Relaxed structures from a DFT study of acetic acid adsorbed on AlN(0001), with OH on three in four of the top Al atoms and H2O on the rest

They can include metastable forms and reference structures, such as a clean host or a free molecule. Learned potentials proposed many of the starting structures, and made any amorphous part.

A slab (Al48C2H28N48O14), relaxed in r2SCAN+rVV10 with the first 57 atoms held:
140
Lattice="10.7517 0 0 -5.3759 9.3113 0 0 0 32" pbc="T T F"
H 1.787 0.009 5.001
H -0.886 1.552 5
H 1.787 3.095 5.001
H 7.163 3.113 5
H 4.49 4.656 5.001
H 1.786 6.216 5.001
H 7.163 6.199 5.001
H -0.886 7.76 5.001
H 1.787 9.302 5.001
N 7.169 0.002 6.023
N 4.48 1.552 6.023
N 9.854 1.552 6.022
N 1.793 3.105 6.023
N 7.169 3.102 6.023
N -0.896 4.656 6.023
N 4.478 4.656 6.023
N -3.583 6.209 6.023
N 1.793 6.206 6.023
N -0.898 7.76 6.023
N 4.48 7.759 6.023
N -3.583 9.31 6.023
Al 3.62 0.064 6.588
Al 0.896 1.552 6.617
Al 6.199 1.552 6.587
Al 3.621 3.04 6.587
Al -1.756 3.167 6.588
Al 0.823 4.655 6.587
Al 6.272 4.655 6.618
Al -1.755 6.144 6.587
Al 3.62 6.271 6.587
Al 0.896 7.76 6.617
Al 6.199 7.759 6.587
Al 3.621 9.248 6.588
N 3.584 0 8.482
N 8.96 0 8.482
N 0.896 1.552 8.482
N 6.272 1.552 8.482
N -1.792 3.104 8.482
N 3.584 3.104 8.482
N 0.896 4.656 8.482
N 6.272 4.656 8.482
N -1.792 6.207 8.482
N 3.584 6.207 8.482
N -4.48 7.759 8.482
N 0.896 7.759 8.482
Al 1.792 0 9.071
Al 7.168 0 9.071
Al -0.896 1.552 9.071
Al 4.48 1.552 9.071
Al 1.792 3.104 9.071
Al 7.168 3.104 9.071
Al -0.896 4.656 9.071
Al 4.48 4.656 9.071
Al -3.584 6.207 9.071
Al 1.792 6.207 9.071
Al -0.896 7.759 9.071
Al 4.48 7.759 9.071
N 1.784 0.006 10.947
N 9.847 1.555 10.948
N 7.17 6.198 10.947
N 4.486 1.555 10.954
N 1.799 3.103 10.952
N 7.158 3.108 10.952
N -0.886 4.65 10.951
N 4.482 4.657 10.956
N 1.791 6.209 10.957
N -0.897 7.761 10.952
N 4.482 7.76 10.952
N 1.792 9.306 10.96
Al 3.579 0.01 11.545
Al 0.884 1.563 11.553
Al 6.275 1.555 11.578
Al 3.592 3.104 11.585
Al 8.948 3.111 11.568
Al 0.905 4.65 11.582
Al 6.269 4.657 11.587
Al -1.789 6.195 11.555
Al 3.588 6.21 11.575
Al 0.893 7.754 11.566
Al 6.275 7.75 11.553
Al 3.589 9.309 11.571
N 3.558 0.007 13.425
N 0.864 1.56 13.419
N 8.934 3.12 13.439
N -1.774 6.194 13.428
N -4.461 7.751 13.428
N 6.284 1.54 13.468
N 3.605 3.095 13.47
N 0.923 4.643 13.472
N 6.268 4.67 13.466
N 3.589 6.223 13.454
N 0.873 7.753 13.455
N 3.586 9.307 13.463
Al 1.763 0.013 13.959
Al 9.825 1.572 14.044
Al -0.925 7.758 13.975
Al 1.792 9.297 14.021
Al 4.486 1.532 14.085
Al 1.804 3.071 14.08
Al 7.152 3.119 14.098
Al -0.884 4.641 14.067
Al 4.478 4.67 14.088
Al -3.567 6.207 14.063
Al 1.803 6.205 14.057
Al 4.502 7.762 14.077
O 1.544 0.09 15.793
O 4.459 1.154 15.806
O 9.707 1.722 15.799
O 1.817 2.728 15.806
O 6.9 3.234 15.825
O -0.891 4.504 15.812
O 4.359 4.801 15.833
O -3.378 6.386 15.817
O 1.825 6.408 15.818
O -1.2 7.815 15.799
O 4.712 7.958 15.821
O 1.737 8.968 15.804
H -0.928 2.673 16.03
H -2.07 7.322 16.017
H 1.808 7.968 16.017
H -4.694 8.92 16.03
H 1.545 1.064 16.058
H -1.2 8.774 16.089
H -3.15 5.551 16.248
H 2.583 5.974 16.237
H 2.587 3.053 16.285
H 5.088 4.362 16.292
H -0.148 4.9 16.278
H 4.963 7.14 16.27
H 5.107 1.596 16.363
H 7.396 2.69 16.447
H 7.352 0.239 16.592
H 9.694 1.084 17.076
O 7.487 1.04 17.915
O 9.706 0.824 18.102
C 8.511 0.875 18.597
C 8.419 0.72 20.083
H 2.446 9.146 20.306
H 9.4 0.633 20.539
H 7.884 1.576 20.492

A slab (Al48C2H28N48O14), relaxed in r2SCAN+rVV10 with the first 57 atoms held:
140
Lattice="10.7517 0 0 -5.3759 9.3113 0 0 0 32" pbc="T T F"
H 1.787 0.009 5.001
H -0.886 1.552 5
H 1.787 3.095 5.001
H 7.163 3.113 5
H 4.49 4.656 5.001
H 1.786 6.216 5.001
H 7.163 6.199 5.001
H -0.886 7.76 5.001
H 1.787 9.302 5.001
N 7.169 0.002 6.023
N 4.48 1.552 6.023
N 9.854 1.552 6.022
N 1.793 3.105 6.023
N 7.169 3.102 6.023
N -0.896 4.656 6.023
N 4.478 4.656 6.023
N -3.583 6.209 6.023
N 1.793 6.206 6.023
N -0.898 7.76 6.023
N 4.48 7.759 6.023
N -3.583 9.31 6.023
Al 3.62 0.064 6.588
Al 0.896 1.552 6.617
Al 6.199 1.552 6.587
Al 3.621 3.04 6.587
Al -1.756 3.167 6.588
Al 0.823 4.655 6.587
Al 6.272 4.655 6.618
Al -1.755 6.144 6.587
Al 3.62 6.271 6.587
Al 0.896 7.76 6.617
Al 6.199 7.759 6.587
Al 3.621 9.248 6.588
N 3.584 0 8.482
N 8.96 0 8.482
N 0.896 1.552 8.482
N 6.272 1.552 8.482
N -1.792 3.104 8.482
N 3.584 3.104 8.482
N 0.896 4.656 8.482
N 6.272 4.656 8.482
N -1.792 6.207 8.482
N 3.584 6.207 8.482
N -4.48 7.759 8.482
N 0.896 7.759 8.482
Al 1.792 0 9.071
Al 7.168 0 9.071
Al -0.896 1.552 9.071
Al 4.48 1.552 9.071
Al 1.792 3.104 9.071
Al 7.168 3.104 9.071
Al -0.896 4.656 9.071
Al 4.48 4.656 9.071
Al -3.584 6.207 9.071
Al 1.792 6.207 9.071
Al -0.896 7.759 9.071
Al 4.48 7.759 9.071
N 1.784 0.006 10.947
N 9.846 1.555 10.948
N 7.17 6.198 10.947
N 4.486 1.554 10.954
N 1.799 3.102 10.952
N 7.158 3.108 10.952
N -0.886 4.65 10.951
N 4.482 4.657 10.956
N 1.791 6.209 10.957
N -0.896 7.761 10.952
N 4.482 7.76 10.952
N 1.792 9.306 10.96
Al 3.579 0.01 11.545
Al 0.884 1.563 11.553
Al 6.275 1.554 11.578
Al 3.592 3.104 11.585
Al 8.948 3.11 11.568
Al 0.905 4.65 11.582
Al 6.269 4.656 11.587
Al -1.789 6.195 11.555
Al 3.588 6.209 11.575
Al 6.275 7.75 11.553
Al 0.893 7.754 11.566
Al 3.589 9.309 11.571
N 3.558 0.007 13.425
N 0.864 1.56 13.419
N 8.934 3.12 13.439
N -1.774 6.194 13.428
N -4.461 7.751 13.428
N 6.284 1.539 13.468
N 3.605 3.094 13.47
N 0.923 4.643 13.472
N 6.268 4.669 13.467
N 3.589 6.223 13.453
N 0.873 7.753 13.455
N 3.586 9.307 13.463
Al 1.763 0.013 13.959
Al 9.825 1.572 14.044
Al -0.925 7.757 13.975
Al 1.792 9.297 14.021
Al 4.486 1.531 14.085
Al 1.804 3.071 14.08
Al 7.153 3.118 14.098
Al -0.884 4.641 14.067
Al 4.478 4.67 14.088
Al -3.567 6.207 14.063
Al 1.802 6.205 14.057
Al 4.502 7.761 14.077
O 1.544 0.089 15.793
O 4.46 1.154 15.805
O 9.705 1.721 15.799
O 1.817 2.727 15.806
O 6.903 3.228 15.826
O -0.892 4.504 15.812
O 4.359 4.8 15.834
O -3.378 6.386 15.817
O 1.824 6.407 15.817
O -1.199 7.816 15.8
O 4.712 7.955 15.82
O 1.738 8.966 15.805
H -0.926 2.67 16.031
H -2.069 7.324 16.018
H 1.808 7.965 16.015
H -4.694 8.918 16.031
H 1.544 1.062 16.058
H -1.198 8.775 16.088
H -3.147 5.551 16.248
H 2.582 5.974 16.238
H 2.587 3.051 16.285
H 5.087 4.361 16.293
H -0.149 4.902 16.278
H 4.962 7.137 16.269
H 5.111 1.596 16.36
H 7.412 2.693 16.443
H 7.362 0.232 16.592
H 9.705 1.074 17.079
O 7.503 1.012 17.933
O 9.725 0.804 18.099
C 8.533 0.852 18.605
C 8.481 0.722 20.095
H 7.478 0.46 20.418
H 3.833 9.299 20.437
H 8.757 1.683 20.534

A slab (Al48C2H28N48O14), relaxed in r2SCAN+rVV10 with the first 57 atoms held:
140
Lattice="10.7517 0 0 -5.3759 9.3113 0 0 0 32" pbc="T T F"
H 1.787 0.009 5.001
H -0.886 1.552 5
H 1.787 3.095 5.001
H 7.163 3.113 5
H 4.49 4.656 5.001
H 1.786 6.216 5.001
H 7.163 6.199 5.001
H -0.886 7.76 5.001
H 1.787 9.302 5.001
N 7.169 0.002 6.023
N 4.48 1.552 6.023
N 9.854 1.552 6.022
N 1.793 3.105 6.023
N 7.169 3.102 6.023
N -0.896 4.656 6.023
N 4.478 4.656 6.023
N -3.583 6.209 6.023
N 1.793 6.206 6.023
N -0.898 7.76 6.023
N 4.48 7.759 6.023
N -3.583 9.31 6.023
Al 3.62 0.064 6.588
Al 0.896 1.552 6.617
Al 6.199 1.552 6.587
Al 3.621 3.04 6.587
Al -1.756 3.167 6.588
Al 0.823 4.655 6.587
Al 6.272 4.655 6.618
Al -1.755 6.144 6.587
Al 3.62 6.271 6.587
Al 0.896 7.76 6.617
Al 6.199 7.759 6.587
Al 3.621 9.248 6.588
N 3.584 0 8.482
N 8.96 0 8.482
N 0.896 1.552 8.482
N 6.272 1.552 8.482
N -1.792 3.104 8.482
N 3.584 3.104 8.482
N 0.896 4.656 8.482
N 6.272 4.656 8.482
N -1.792 6.207 8.482
N 3.584 6.207 8.482
N -4.48 7.759 8.482
N 0.896 7.759 8.482
Al 1.792 0 9.071
Al 7.168 0 9.071
Al -0.896 1.552 9.071
Al 4.48 1.552 9.071
Al 1.792 3.104 9.071
Al 7.168 3.104 9.071
Al -0.896 4.656 9.071
Al 4.48 4.656 9.071
Al -3.584 6.207 9.071
Al 1.792 6.207 9.071
Al -0.896 7.759 9.071
Al 4.48 7.759 9.071
N 1.784 0.006 10.947
N 9.847 1.555 10.948
N 7.17 6.198 10.947
N 4.486 1.554 10.954
N 1.799 3.102 10.952
N 7.158 3.108 10.952
N -0.886 4.65 10.951
N 4.482 4.657 10.956
N 1.791 6.209 10.957
N -0.896 7.761 10.952
N 4.482 7.76 10.952
N 1.792 9.306 10.96
Al 3.579 0.01 11.545
Al 0.884 1.563 11.553
Al 6.275 1.554 11.578
Al 3.592 3.104 11.585
Al 8.948 3.11 11.568
Al 0.905 4.65 11.582
Al 6.269 4.657 11.587
Al -1.788 6.195 11.555
Al 3.588 6.209 11.575
Al 6.275 7.75 11.553
Al 0.894 7.754 11.566
Al 3.589 9.309 11.571
N 3.558 0.007 13.425
N 0.864 1.56 13.419
N 8.934 3.12 13.439
N -1.774 6.194 13.428
N -4.461 7.751 13.428
N 6.284 1.539 13.468
N 3.605 3.094 13.47
N 0.923 4.643 13.472
N 6.269 4.669 13.467
N 3.589 6.223 13.454
N 0.873 7.752 13.455
N 3.586 9.306 13.463
Al 1.763 0.013 13.959
Al 9.825 1.572 14.044
Al -0.925 7.757 13.975
Al 1.792 9.297 14.022
Al 4.486 1.531 14.085
Al 1.804 3.071 14.08
Al 7.153 3.118 14.098
Al -0.884 4.641 14.067
Al 4.478 4.67 14.088
Al -3.567 6.207 14.063
Al 1.803 6.205 14.057
Al 4.502 7.761 14.077
O 1.544 0.089 15.793
O 4.46 1.154 15.806
O 9.706 1.72 15.8
O 1.817 2.727 15.806
O 6.902 3.229 15.826
O -0.892 4.504 15.812
O 4.359 4.8 15.834
O -3.378 6.386 15.817
O 1.824 6.408 15.818
O -1.199 7.816 15.799
O 4.712 7.956 15.82
O 1.738 8.966 15.805
H -0.926 2.67 16.031
H -2.069 7.324 16.018
H 1.808 7.965 16.015
H -4.694 8.919 16.03
H 1.544 1.063 16.058
H -1.198 8.775 16.088
H -3.147 5.551 16.248
H 2.582 5.974 16.238
H 2.587 3.052 16.285
H 5.087 4.361 16.293
H -0.149 4.902 16.278
H 4.962 7.138 16.269
H 5.111 1.596 16.36
H 7.41 2.692 16.443
H 7.361 0.232 16.593
H 9.704 1.075 17.08
O 7.501 1.017 17.931
O 9.723 0.809 18.101
C 8.53 0.86 18.606
C 8.47 0.749 20.097
H 7.52 0.317 20.403
H 9.309 0.172 20.477
H 8.536 1.756 20.514

A slab (Al48C2H28N48O14), relaxed in r2SCAN+rVV10 with the first 57 atoms held:
140
Lattice="10.7517 0 0 -5.3759 9.3113 0 0 0 32" pbc="T T F"
H 1.787 0.009 5.001
H -0.886 1.552 5
H 1.787 3.095 5.001
H 7.163 3.113 5
H 4.49 4.656 5.001
H 1.786 6.216 5.001
H 7.163 6.199 5.001
H -0.886 7.76 5.001
H 1.787 9.302 5.001
N 7.169 0.002 6.023
N 4.48 1.552 6.023
N 9.854 1.552 6.022
N 1.793 3.105 6.023
N 7.169 3.102 6.023
N -0.896 4.656 6.023
N 4.478 4.656 6.023
N -3.583 6.209 6.023
N 1.793 6.206 6.023
N -0.898 7.76 6.023
N 4.48 7.759 6.023
N -3.583 9.31 6.023
Al 3.62 0.064 6.588
Al 0.896 1.552 6.617
Al 6.199 1.552 6.587
Al 3.621 3.04 6.587
Al -1.756 3.167 6.588
Al 0.823 4.655 6.587
Al 6.272 4.655 6.618
Al -1.755 6.144 6.587
Al 3.62 6.271 6.587
Al 0.896 7.76 6.617
Al 6.199 7.759 6.587
Al 3.621 9.248 6.588
N 3.584 0 8.482
N 8.96 0 8.482
N 0.896 1.552 8.482
N 6.272 1.552 8.482
N -1.792 3.104 8.482
N 3.584 3.104 8.482
N 0.896 4.656 8.482
N 6.272 4.656 8.482
N -1.792 6.207 8.482
N 3.584 6.207 8.482
N -4.48 7.759 8.482
N 0.896 7.759 8.482
Al 1.792 0 9.071
Al 7.168 0 9.071
Al -0.896 1.552 9.071
Al 4.48 1.552 9.071
Al 1.792 3.104 9.071
Al 7.168 3.104 9.071
Al -0.896 4.656 9.071
Al 4.48 4.656 9.071
Al -3.584 6.207 9.071
Al 1.792 6.207 9.071
Al -0.896 7.759 9.071
Al 4.48 7.759 9.071
N 1.783 0.007 10.945
N 9.848 1.554 10.945
N 7.16 3.108 10.948
N -0.886 4.649 10.95
N -3.579 6.199 10.944
N 4.483 7.756 10.947
N 4.483 1.555 10.952
N 1.797 3.105 10.955
N 4.48 4.656 10.955
N 1.787 6.213 10.966
N -0.889 7.761 10.961
N 1.789 9.303 10.962
Al 3.577 0.01 11.543
Al 6.275 7.75 11.547
Al 0.883 1.564 11.553
Al 6.274 1.556 11.57
Al 3.589 3.103 11.586
Al 8.95 3.109 11.566
Al 0.9 4.651 11.589
Al 6.269 4.657 11.577
Al -1.786 6.193 11.555
Al 3.587 6.209 11.573
Al 0.898 7.758 11.593
Al 3.59 9.306 11.563
N 3.553 0.006 13.421
N 0.864 1.562 13.42
N 8.936 3.114 13.436
N -1.771 6.19 13.428
N 3.59 6.219 13.45
N -4.459 7.748 13.419
N 3.592 9.298 13.441
N 6.282 1.547 13.451
N 3.602 3.092 13.477
N 0.913 4.645 13.481
N 6.27 4.672 13.451
N 0.883 7.764 13.519
Al 1.758 0.011 13.959
Al 7.187 0.01 14.039
Al 9.826 1.566 14.038
Al -0.936 7.758 13.979
Al 4.49 1.524 14.075
Al 1.799 3.073 14.087
Al 7.153 3.121 14.082
Al -0.891 4.631 14.086
Al 4.485 4.668 14.074
Al -3.567 6.207 14.051
Al 1.813 6.196 14.082
Al 4.503 7.758 14.066
O 1.517 0.051 15.789
O 7.46 0.083 15.831
O 4.519 1.093 15.783
O 9.614 1.517 15.789
O 1.782 2.692 15.804
O 6.908 3.257 15.815
O -1.006 4.468 15.82
O 4.403 4.802 15.823
O 1.965 6.176 15.841
O -3.366 6.382 15.813
O -1.242 7.796 15.793
O 4.743 7.909 15.81
H -2.132 7.29 15.983
H -4.734 8.867 16.004
H 8.321 0.546 16.075
H 1.499 1.016 16.065
H 2.813 5.789 16.13
H -1.233 8.756 16.082
H -0.95 2.378 16.194
H -3.089 5.541 16.206
H 4.967 7.074 16.239
H 5.187 1.513 16.335
H 2.478 3.077 16.344
H 5.138 4.37 16.278
H 7.604 2.927 16.386
H -0.406 4.908 16.428
H 1.625 8.954 16.622
H 1.179 6.373 16.996
O 0.548 6.368 17.845
O 0.816 8.597 17.874
C 0.303 7.562 18.304
H -1.698 7.489 18.961
C -0.706 7.597 19.409
H -0.66 8.545 19.936
H -0.564 6.759 20.089

A slab (Al48C2H28N48O14), relaxed in r2SCAN+rVV10 with the first 57 atoms held:
140
Lattice="10.7517 0 0 -5.3759 9.3113 0 0 0 32" pbc="T T F"
H 1.787 0.009 5.001
H -0.886 1.552 5
H 1.787 3.095 5.001
H 7.163 3.113 5
H 4.49 4.656 5.001
H 1.786 6.216 5.001
H 7.163 6.199 5.001
H -0.886 7.76 5.001
H 1.787 9.302 5.001
N 7.169 0.002 6.023
N 4.48 1.552 6.023
N 9.854 1.552 6.022
N 1.793 3.105 6.023
N 7.169 3.102 6.023
N -0.896 4.656 6.023
N 4.478 4.656 6.023
N -3.583 6.209 6.023
N 1.793 6.206 6.023
N -0.898 7.76 6.023
N 4.48 7.759 6.023
N -3.583 9.31 6.023
Al 3.62 0.064 6.588
Al 0.896 1.552 6.617
Al 6.199 1.552 6.587
Al 3.621 3.04 6.587
Al -1.756 3.167 6.588
Al 0.823 4.655 6.587
Al 6.272 4.655 6.618
Al -1.755 6.144 6.587
Al 3.62 6.271 6.587
Al 0.896 7.76 6.617
Al 6.199 7.759 6.587
Al 3.621 9.248 6.588
N 3.584 0 8.482
N 8.96 0 8.482
N 0.896 1.552 8.482
N 6.272 1.552 8.482
N -1.792 3.104 8.482
N 3.584 3.104 8.482
N 0.896 4.656 8.482
N 6.272 4.656 8.482
N -1.792 6.207 8.482
N 3.584 6.207 8.482
N -4.48 7.759 8.482
N 0.896 7.759 8.482
Al 1.792 0 9.071
Al 7.168 0 9.071
Al -0.896 1.552 9.071
Al 4.48 1.552 9.071
Al 1.792 3.104 9.071
Al 7.168 3.104 9.071
Al -0.896 4.656 9.071
Al 4.48 4.656 9.071
Al -3.584 6.207 9.071
Al 1.792 6.207 9.071
Al -0.896 7.759 9.071
Al 4.48 7.759 9.071
N 1.782 0.009 10.947
N 9.848 1.554 10.945
N 7.172 6.198 10.944
N 4.482 7.754 10.944
N 4.484 1.556 10.951
N 1.795 3.107 10.961
N 7.162 3.111 10.951
N -0.884 4.65 10.957
N 4.484 4.655 10.956
N 1.788 6.207 10.964
N -0.895 7.762 10.951
N 1.79 9.305 10.956
Al 3.58 0.01 11.54
Al 6.274 7.747 11.544
Al 0.881 1.565 11.558
Al 6.276 1.557 11.566
Al 3.59 3.106 11.585
Al 8.952 3.108 11.573
Al 0.9 4.653 11.604
Al 6.272 4.658 11.591
Al -1.788 6.197 11.556
Al 3.588 6.206 11.573
Al 0.893 7.756 11.571
Al 3.592 9.304 11.555
N 3.559 0.009 13.417
N 6.284 1.543 13.448
N 0.858 1.559 13.431
N 8.942 3.11 13.448
N -1.772 6.201 13.425
N 3.591 6.215 13.448
N -4.463 7.75 13.414
N 3.592 9.291 13.432
N 3.6 3.094 13.473
N 0.914 4.651 13.515
N 6.277 4.672 13.473
N 0.875 7.765 13.467
Al 1.766 0.006 13.941
Al 9.815 1.553 14.046
Al -0.924 7.76 13.982
Al 1.804 9.308 14
Al 4.49 1.532 14.064
Al 1.802 3.07 14.091
Al 7.154 3.108 14.096
Al -0.901 4.65 14.093
Al 4.481 4.668 14.089
Al -3.561 6.221 14.071
Al 1.809 6.222 14.083
Al 4.506 7.753 14.061
O 1.593 0.051 15.775
O 4.554 1.178 15.793
O 9.566 1.465 15.799
O 1.783 2.719 15.818
O 6.883 2.987 15.824
O -1.178 4.687 15.807
O 4.328 4.805 15.832
O -3.355 6.424 15.811
O 1.916 6.532 15.821
O -1.11 7.936 15.81
O 4.746 7.927 15.811
O 1.95 9.055 15.822
H 1.998 8.024 16.005
H -4.621 8.851 16.028
H -1.056 8.932 16.032
H 8.136 0.196 16.147
H 1.579 1.005 16.081
H -2.742 5.743 16.143
H -1.986 7.537 16.074
H 5.313 1.581 16.239
H -1.292 2.332 16.224
H 4.973 7.096 16.248
H 2.501 3.116 16.322
H 5.016 4.336 16.32
H 2.638 6.056 16.256
H 7.489 3.446 16.413
H -0.606 4.405 16.526
H -0.482 0.988 17.212
O 0.027 0.97 18.076
O -0.661 3.103 18.102
C 0 2.199 18.582
H 1.917 2.304 19.469
C 0.873 2.348 19.788
H 0.682 3.3 20.273
H 0.714 1.52 20.477

A slab (Al48C2H28N48O14), relaxed in r2SCAN+rVV10 with the first 57 atoms held:
140
Lattice="10.7517 0 0 -5.3759 9.3113 0 0 0 32" pbc="T T F"
H 1.787 0.009 5.001
H -0.886 1.552 5
H 1.787 3.095 5.001
H 7.163 3.113 5
H 4.49 4.656 5.001
H 1.786 6.216 5.001
H 7.163 6.199 5.001
H -0.886 7.76 5.001
H 1.787 9.302 5.001
N 7.169 0.002 6.023
N 4.48 1.552 6.023
N 9.854 1.552 6.022
N 1.793 3.105 6.023
N 7.169 3.102 6.023
N -0.896 4.656 6.023
N 4.478 4.656 6.023
N -3.583 6.209 6.023
N 1.793 6.206 6.023
N -0.898 7.76 6.023
N 4.48 7.759 6.023
N -3.583 9.31 6.023
Al 3.62 0.064 6.588
Al 0.896 1.552 6.617
Al 6.199 1.552 6.587
Al 3.621 3.04 6.587
Al -1.756 3.167 6.588
Al 0.823 4.655 6.587
Al 6.272 4.655 6.618
Al -1.755 6.144 6.587
Al 3.62 6.271 6.587
Al 0.896 7.76 6.617
Al 6.199 7.759 6.587
Al 3.621 9.248 6.588
N 3.584 0 8.482
N 8.96 0 8.482
N 0.896 1.552 8.482
N 6.272 1.552 8.482
N -1.792 3.104 8.482
N 3.584 3.104 8.482
N 0.896 4.656 8.482
N 6.272 4.656 8.482
N -1.792 6.207 8.482
N 3.584 6.207 8.482
N -4.48 7.759 8.482
N 0.896 7.759 8.482
Al 1.792 0 9.071
Al 7.168 0 9.071
Al -0.896 1.552 9.071
Al 4.48 1.552 9.071
Al 1.792 3.104 9.071
Al 7.168 3.104 9.071
Al -0.896 4.656 9.071
Al 4.48 4.656 9.071
Al -3.584 6.207 9.071
Al 1.792 6.207 9.071
Al -0.896 7.759 9.071
Al 4.48 7.759 9.071
N 1.786 0.004 10.947
N 4.483 1.552 10.949
N 1.798 3.1 10.943
N 7.156 3.106 10.948
N -0.895 4.651 10.942
N -3.582 6.204 10.948
N -0.896 1.551 10.951
N 4.479 4.665 10.959
N 1.795 6.213 10.96
N -0.89 7.761 10.953
N 4.478 7.756 10.966
N 1.791 9.304 10.962
Al 3.578 0.006 11.554
Al 8.961 0 11.568
Al 0.898 1.559 11.563
Al 6.27 1.552 11.572
Al 3.591 3.105 11.569
Al 8.948 3.106 11.552
Al 0.899 4.65 11.555
Al 6.269 4.659 11.578
Al -1.787 6.201 11.551
Al 3.582 6.207 11.602
Al -4.474 7.757 11.566
Al 0.895 7.754 11.585
N 3.566 0.002 13.426
N 0.888 1.57 13.438
N 3.603 3.099 13.442
N 8.936 3.102 13.423
N 0.896 4.641 13.416
N -1.773 6.197 13.425
N -4.463 7.753 13.444
N 8.963 0.007 13.466
N 6.276 1.542 13.458
N 6.275 4.666 13.453
N 3.576 6.219 13.517
N 0.883 7.755 13.486
Al 7.166 -0.001 14.045
Al -0.896 1.573 14.006
Al -0.891 4.636 14.024
Al -0.926 7.762 14.002
Al 1.777 0.016 14.052
Al 4.474 1.535 14.065
Al 1.811 3.111 14.055
Al 7.155 3.11 14.068
Al 4.488 4.645 14.097
Al -3.568 6.203 14.054
Al 1.758 6.181 14.097
Al 4.507 7.771 14.056
O 4.399 1.269 15.8
O -0.904 1.837 15.808
O 1.864 3.195 15.807
O 6.975 3.237 15.81
O -0.928 4.399 15.775
O 1.606 5.978 15.844
O -3.347 6.317 15.812
O -1.285 7.753 15.808
O 4.676 7.992 15.825
O 1.77 9.145 15.803
O -3.793 9.284 15.796
O 4.587 4.554 15.852
H -0.857 2.845 15.99
H 1.704 5.016 16.023
H -2.169 7.188 15.976
H 5.439 4.162 16.12
H 5.553 8.414 16.061
H -1.395 8.671 16.14
H 1.581 0.836 16.227
H 2.745 3.057 16.175
H 7.592 5.463 16.226
H 4.982 1.824 16.326
H -0.285 4.915 16.276
H 7.436 2.683 16.448
H 9.169 1.424 16.456
H 4.248 7.307 16.629
C 7.329 0.112 17.047
H 4.107 5.634 16.959
H 2.785 6.396 16.96
O 8.117 0.99 17.434
O 3.688 6.446 17.378
H 0.875 7.673 17.626
C 1.132 8.65 18.028
H 0.201 9.202 18.188
H 1.653 8.576 18.979
